Computed values

PET-OMat-S (machine-learned potential) gives tetragonal FeTiLa2O6 in P4/mmm a lowest q = 0 optical phonon frequency ν_opt (minus sign if imaginary) of -74.45 cm-1. DFT-PBEsol gives rhombohedral GaP in R-3m (-0.5% (11-20) biaxial strain) a lowest q = 0 optical phonon frequency ν_opt (minus sign if imaginary) of 67.56 cm-1. In experiments on unstrained AlN (P63mc), the refractive index is 2.1. In experiments on unstrained AlN (zinc blende, F-43m), the electronic permittivity is 4.2. DFT-PBEsol gives cubic AlN in F-43m (+2.25% biaxial strain in (111), no Poisson relaxation) a lowest q = 0 optical phonon frequency ν_opt (minus sign if imaginary) of 603.5 cm-1, an average electronic part of the relative permittivity of 4.735, a directionally averaged long-wavelength refractive index of 2.176 and a double refraction (n_e − n_o) of -0.018. PET-OMat-S (machine-learned potential) predicts that tetragonal Sn3RhLa in I4mm has a lowest q = 0 optical phonon frequency ν_opt (minus sign if imaginary) of 62.97 cm-1. MACE-MPA-0+D3(BJ) (machine-learned potential) predicts that cubic ordered Sn0.5Si0.5O2 in F-43m has a lowest q = 0 optical phonon frequency ν_opt (minus sign if imaginary) of -138.8 cm-1. DFT-PBEsol predicts that tetragonal Zr2MgN3Br in P4/mmm has a lowest q = 0 optical phonon frequency ν_opt (minus sign if imaginary) of 42.31 cm-1. PET-OMAD-S (machine-learned potential) predicts that a sheet of BiSbTe3 (+3.2% biaxial strain in its plane) has a lowest q = 0 optical phonon frequency ν_opt (minus sign if imaginary) of 40.95 cm-1. SevenNet-0 (machine-learned potential) predicts that WVN2 in P-3m1 has a lowest q = 0 optical phonon frequency ν_opt (minus sign if imaginary) of 25.00 cm-1. DFT-PBEsol gives BaAg5 in P6/mmm (on the lattice of BaSn5) a lowest q = 0 optical phonon frequency ν_opt (minus sign if imaginary) of -55.61 cm-1. DFT (r2SCAN) predicts that orthorhombic AlGa5P6 in C222 (+2.4% biaxial strain in (001), no Poisson relaxation) has a lowest q = 0 optical phonon frequency ν_opt (minus sign if imaginary) of 103.8 cm-1, an average electronic part of the relative permittivity of 9.271 and a directionally averaged long-wavelength refractive index of 3.045. DFT (LDA) predicts that a 2D sheet of MoTe2 has a lowest q = 0 optical phonon frequency ν_opt (minus sign if imaginary) of 119.4 cm-1. rev-vdW-DF2 predicts that hexagonal BN in P-6m2 (+3% strain applied along the [11-20] axis) has a lowest q = 0 optical phonon frequency ν_opt (minus sign if imaginary) of 48.91 cm-1. PET-MAD-S 1.6+D3(BJ) (machine-learned potential) gives monoclinic SbBr3 in C2/m (-2.4% strain applied along the [100] axis) a lowest q = 0 optical phonon frequency ν_opt (minus sign if imaginary) of -37.23 cm-1. PBE+D3 predicts that 1T-SnSe2 in P-3m1 has a lowest q = 0 optical phonon frequency ν_opt (minus sign if imaginary) of 117.8 cm-1. PET-OMat-S (machine-learned potential) predicts that rhombohedral ZrLiS2 in R3m has a lowest q = 0 optical phonon frequency ν_opt (minus sign if imaginary) of 170.0 cm-1. DFT-PBEsol predicts that c-HfO2 has a lowest q = 0 optical phonon frequency ν_opt (minus sign if imaginary) of 248.2 cm-1.